First-principles data

The band of the torsion of OH2 bonded to La (mixed with the rock of OH2 bonded to La; one mode per cell) at the reacting site after the step La-O-H* + Hf(NMe2)4 → La-O-Hf(NMe2)3* + HNMe2 (earlier: LaCp3 binds at O-H and loses Cp as CpH, then H2O replaces the grafted group's Cp with OH, releasing CpH (twice)) on low-cristobalite SiO$_2$(101) (single-silanol coverage: 4.9 nm⁻²) (cell covering 1.6 square nanometres) was studied in PBEsol (remark: not checked against measurements; another conformer than in r2SCAN+rVV10; other bonds also changed, which the equation doesn't show; the product may have lower forms), where its infrared intensity I$_⊥$ (per cell, field perpendicular to the surface plane) equals 41 km/mol.